| formula | symmetry | system | theory | remark | result |
|---|---|---|---|---|---|
| Co3IrRu2Ta2 | C2/m, No. 12 | - | MACE-MPA-0 (machine-learned potential) | - | formation enthalpy -0.26 eV atom⁻¹ |
| Ti2MgCaO6 | I-42m, No. 121 | - | PBEsol | - | formation enthalpy -3.06 eV atom⁻¹ |
| 1T-TaSe2 | P-3m1 | +2% biaxial strain in the (0001) plane, other dimensions held | LDA | - | density of states within about 0.2 eV of the Fermi energy 0.528 states/eV per atom; average Fermi velocity 5.205 10⁵ m/s; strain energy 8.722 meV atom⁻¹; half-trace of the in-plane stress tensor (compression negative) 3.411 GPa |
| ordered In0.75Al0.25N | Cm, No. 8 | -0.75% biaxial strain in the (001) plane | r2SCAN | - | directionally averaged hole effective mass (harmonic mean) 0.296 m0; strain energy 1.367 meV atom⁻¹; half-trace of the in-plane stress tensor (compression negative) -1.890 GPa |
| CuCo2 | P-3m1, No. 164 | +2% biaxial strain in the (0001) plane | MACE-MPA-0 (machine-learned potential) | - | strain energy 10.51 meV atom⁻¹; half-trace of the in-plane stress tensor (compression negative) 7.084 GPa |
| ordered HfNCl0.5Br0.5 | Pmm2, No. 25 | - | optB88-vdW | - | V/N 19.9 Å3/atom |
| HgV2P4O14 | P-1 | -2% biaxial strain in the (010) plane | PBE | doubtful | strain energy 4.440 meV atom⁻¹; half-trace of the in-plane stress tensor (compression negative) -2.378 GPa |
| ordered MoSe0.5S1.5 | - | free-standing 2D crystal, -0.8% biaxial strain in its plane | HSE03 | - | calculated E_gap 2.21 eV |